| Crystal | Space group | System | Method | Remark | Result |
|---|---|---|---|---|---|
| titanium monocarbide | Fm-3m | S at an interstitial site, another low site, S takes a site of C and pushes that atom out, S next to 6 Ti and 3 C, host C displaced off the lattice sites, 0.03 Å from the nearest ideal C site | r2SCAN+rVV10 on rescaled r2SCAN geometries | not checked against measurements; the lowest interstitial has a host atom off its site, which may take a high barrier to reach | relative energy above the r2SCAN lowest-energy site, where S has 6 Ti nearest neighbors and host C atoms are relaxed off their lattice sites, no ZPE 0.11 eV |
| dinickel silicide | Pnma | Ar at an interstitial site, another low site, Ar takes a site of Si and pushes that atom out, Ar next to 10 Ni and 1 Si, host Si/Ni displaced off the lattice sites, 0.21 Å from the nearest ideal Si site | r2SCAN | not checked against measurements; the whole cell distorts with the interstitial, so it may depend much on the cell's size; the small cell strains the interstitial, raising its energy | relative site energy vs. the r2SCAN ground-state site (Ar next to 9 Ni and 1 Si, Si and Ni host atoms moved off lattice sites), ZPE not included 0.03 eV |
| zirconium disilicide | Cmcm | S at an interstitial site, another low site, S takes a site of Si and pushes that atom out, S next to 3 Si and 4 Zr, host Si displaced off the lattice sites, 0.42 Å from the nearest ideal Si site | r2SCAN+rVV10 on rescaled r2SCAN geometries | not checked against measurements | E − E_min, E_min being r2SCAN's most stable S site (3 Si and 4 Zr neighbours, host Si off its ideal sites), without zero-point correction 0.10 eV |
| AlN2Ti | I4_1/amd | He at an interstitial site, another low site, He next to 1 Al and 2 N, 0.95 Å from the nearest ideal Al site | RPBE on rescaled r2SCAN geometries | not checked against measurements | ΔE vs. r2SCAN ground-state interstitial site (He coordinated by 2 Ti + 4 N + 2 Al), excl. ZPE -0.02 eV |
| WC | P-6m2 | interstitial Br, another low site, Br takes a site of C and pushes that atom out, Br next to 6 W and 9 C, host C displaced off the lattice sites, 0.07 Å from the nearest ideal C site | r2SCAN+rVV10 on rescaled r2SCAN geometries | not checked against measurements; the small cell strains the interstitial, raising its energy | energy relative to the most stable r2SCAN site (Br with 6 W and 9 C neighbors, host C displaced off the lattice sites) excluding zero-point energy 0.13 eV |
| RuAl | Pm-3m | interstitial I, another low site, I takes a site of Al and pushes that atom out, I next to 7 Ru and 5 Al, host Al/Ru displaced off the lattice sites, 0.13 Å from the nearest ideal Al site | r2SCAN | not checked against measurements; the lowest interstitial has a host atom off its site, which may take a high barrier to reach; the small cell strains the interstitial, raising its energy | energy relative to the most stable r2SCAN site (I with 8 Ru and 5 Al neighbors, host Al displaced off the lattice sites) excluding zero-point energy 0.00 eV |